{"formula": "Zn4Ga", "sg": "R-3m", "xc": "r2SCAN", "reflectance (450 nm) [%]": 80, "reflectance (550 nm) [%]": 80, "reflectance (633 nm) [%]": 88, "reflectance (650 nm) [%]": 89}
{"formula": "LaPdScSe3", "sg": "P2_1/m, #11", "xc": "r2SCAN", "elastic constant (C11) [GPa]": 96.7, "elastic constant (C12) [GPa]": 42.4, "elastic constant (C13) [GPa]": 63.0, "elastic constant (C22) [GPa]": 141, "elastic constant (C23) [GPa]": 57.1, "elastic constant (C33) [GPa]": 80.5}
{"formula": "Ge4Mn4Sr3", "sg": "I-43m, #217", "xc": "r2SCAN", "net moment [μB/atom]": 0.0}
{"formula": "Ca2FeO6Pt", "sg": "P2_1/c, #14", "xc": "r2SCAN+U", "mean Bader basin volume (Ca) [Å³]": 11.2, "mean Bader basin volume (Fe) [Å³]": 7.3, "mean Bader basin volume (Pt) [Å³]": 11.7, "mean Bader basin volume (O) [Å³]": 12.1}
{"formula": "Ba3Mg2In7", "sg": "R-3m", "xc": "r2SCAN", "electrons per atom (filled shells, Ba 5p)": 6.0, "band centre from the Fermi level (filled shells, Ba 5p) [eV]": -14.14, "electrons per atom (filled shells, In 5s)": 1.3, "band centre from the Fermi level (filled shells, In 5s) [eV]": -5.29, "electrons per atom (filled shells, In 5p)": 2.6, "band centre from the Fermi level (filled shells, In 5p) [eV]": -2.42}
{"formula": "AcAsO2Ti", "sg": "Cmcm, #63", "xc": "r2SCAN", "states at the Fermi level per eV per atom of its element (Ac 6d)": 0.001, "states at the Fermi level per eV per atom of its element (Ac 5f)": 0.001, "states at the Fermi level per eV per atom of its element (Ti 3d)": 0.018, "states at the Fermi level per eV per atom of its element (As 4s)": 0.00, "states at the Fermi level per eV per atom of its element (As 4p)": 0.031, "states at the Fermi level per eV per atom of its element (O 2p)": 0.002}
{"formula": "CuIn3Ir2Mg3", "sg": "P-62m, #189", "xc": "r2SCAN", "mean Bader charge (Mg) [e]": 1.60, "mean Bader charge (Ir) [e]": -2.00, "mean Bader charge (Cu) [e]": -0.71, "mean Bader charge (In) [e]": -0.03}
{"formula": "NbCoAl2", "sg": "P4/mmm", "xc": "r2SCAN", "interband ε2 (0.5 eV)": 48, "interband ε2 (0.75 eV)": 46, "interband ε2 (1 eV)": 37, "interband ε2 (1.25 eV)": 26, "interband ε2 (1.5 eV)": 23, "interband ε2 (2 eV)": 18}
{"formula": "CoF3", "sg": "C2/c, #15", "xc": "r2SCAN+U", "elastic constant (C11) [GPa]": 68.1, "elastic constant (C12) [GPa]": -16.2, "elastic constant (C13) [GPa]": 37.4, "elastic constant (C22) [GPa]": 64.2, "elastic constant (C23) [GPa]": 25.1, "elastic constant (C33) [GPa]": 115}
{"formula": "AlAuLa2Se5", "sg": "Cmc2_1, #36", "xc": "r2SCAN+rVV10", "field gradient Vzz (Al) [×10²¹ V/m²]": -0.74, "field gradient's asymmetry (Al)": 0.24, "quadrupole coupling size (Al) [MHz]": 2.64, "highest NQR line (Al) [MHz]": 0.783}
{"formula": "In2La2Mg", "sg": "P4/mbm, #127", "xc": "r2SCAN", "resistivity times mean free path along worst axis [×10⁻¹⁶ Ω m²]": 37.9, "spin polarisation of current [%]": -14}
{"formula": "AuMg4", "sg": "I4/m, #87", "xc": "r2SCAN", "states at Fermi level with spin-orbit coupling [per eV per atom]": 0.33}
{"formula": "AsInPd5", "sg": "P4/mmm, #123", "xc": "HSE06", "theoretical band gap with spin-orbit coupling [eV]": 0.00}
{"formula": "quadruple perovskite CaCu3O12Ti4", "xc": "r2SCAN", "bulk over shear modulus": 1.86, "longitudinal sound speed [km/s]": 8.80, "transverse sound speed [km/s]": 4.92, "mean sound speed [km/s]": 5.48, "Debye temperature [K]": 755, "minimum lattice thermal conductivity [W/(m K)]": 2.2}
{"formula": "As2Mo", "sg": "C2/m, #12", "xc": "r2SCAN", "states at the Fermi level [per eV per atom]": 0.32}
{"formula": "Cu5IrZr6", "sg": "Cmmm, #65", "xc": "r2SCAN", "resistivity times mean free path along worst axis [×10⁻¹⁶ Ω m²]": 14.3, "spin polarisation of current [%]": -23}
{"formula": "Mg4O9V2", "sg": "P-3c1, #165", "xc": "r2SCAN", "elastic constant (C11) [GPa]": 308, "elastic constant (C12) [GPa]": 130, "elastic constant (C13) [GPa]": 84.4, "elastic constant (C33) [GPa]": 309, "elastic constant (C44) [GPa]": 50.3, "elastic constant (C14) [GPa]": 23.9}
{"formula": "BiLaSe4Tl2", "sg": "P2/m, #10", "xc": "r2SCAN+rVV10", "electron density of states mass [m_e]": 0.29, "effective density of conduction states at 300 K [per cm³]": 4e+18, "distance to the next conduction band [eV]": 0.28, "hole mass [m_e]": 0.41, "hole density of states mass [m_e]": 0.40, "effective density of valence states at 300 K [per cm³]": 6.3e+18}
{"formula": "CrTc5Ti4", "sg": "P4/mmm, #123", "xc": "r2SCAN", "mean Bader charge (Ti) [e]": 1.29, "mean Bader charge (Cr) [e]": 0.54, "mean Bader charge (Tc) [e]": -1.14}
{"formula": "Ag3La4Pt", "sg": "P4/mmm, #123", "xc": "r2SCAN", "width of hyperbolic range [eV]": 0.00, "mean interband ε2 from 800 to 2500 nm": 23}
{"formula": "LaMgAgGa", "sg": "F-43m", "xc": "r2SCAN", "volume [Å³/atom]": 23}
{"formula": "FeTiZn4", "sg": "F-43m, #216", "xc": "r2SCAN", "nearest neighbours (Zn–Zn) [Å]": 2.45, "nearest neighbours (Fe–Zn) [Å]": 2.88, "nearest neighbours (Ti–Zn) [Å]": 2.88}
{"formula": "FeMnSiTa", "sg": "F-43m, #216", "xc": "r2SCAN", "r2SCAN gap without the coupling [eV]": 0.52}
{"formula": "GaInMg2", "sg": "Fm-3m, #225", "xc": "r2SCAN", "nearest neighbours (Mg–Ga) [Å]": 3.00, "nearest neighbours (Mg–In) [Å]": 3.00}
{"formula": "MnPt2Zr", "sg": "I4/mmm, #139", "xc": "r2SCAN", "permittivity at 633 nm (ε1)": -4.8, "permittivity at 633 nm (ε2)": 24}
{"formula": "AuCaGa2", "sg": "Cmcm, #63", "xc": "r2SCAN", "elastic constant (C11) [GPa]": 146, "elastic constant (C12) [GPa]": 45.5, "elastic constant (C13) [GPa]": 61.6, "elastic constant (C22) [GPa]": 141, "elastic constant (C23) [GPa]": 36.6, "elastic constant (C33) [GPa]": 116}
{"formula": "BaBi2F12", "sg": "P-1, #2", "xc": "r2SCAN+rVV10 shifted to the HSE06 gap", "refractive index at 589 nm (at 45° from b)": 1.63, "refractive index at 589 nm (at 19° from a)": 1.64, "refractive index at 589 nm (at 29° from c)": 1.66}
{"formula": "Li2O4Ru", "sg": "P4_122, #91", "case": "99Ru Mössbauer spectroscopy", "xc": "r2SCAN", "isomer shift against Ru metal (Ru) [mm/s]": 0.34, "quadrupole coupling (Ru) [mm/s]": -0.70, "field gradient Vzz (Ru) [×10²¹ V/m²]": -9.06, "field gradient's asymmetry (Ru)": 0.46}
{"formula": "HgI6NpTl2", "sg": "R3, #146", "xc": "r2SCAN+rVV10 shifted to the HSE06 gap", "refractive index at 589 nm (across c)": 2.29, "refractive index at 589 nm (along c)": 2.36}
{"formula": "F6KPt", "sg": "R-3, #148", "xc": "r2SCAN", "volume [Å³/atom]": 14}
{"formula": "B4GdMo", "sg": "Pbam, #55", "xc": "r2SCAN", "volume [Å³/atom]": 11}
{"formula": "Cs2RbI3", "sg": "P-3m1", "xc": "r2SCAN+rVV10", "energy above hull [meV/atom]": 29, "cohesive energy [eV/atom]": 2.87, "density [g/cm³]": 3.77, "formation energy with spin-orbit coupling [eV/atom]": -1.730}